Simulation summary

| Formula | System | Theory | Remark | Distance from the Ag atom to its nearest neighbour, F (charge -1) [Å] |
|---|---|---|---|---|
| rhombohedral aluminium trifluoride | silver interstitial | HSE06 hybrid DFT | the guest may have taken a host atom's site | 2.36 |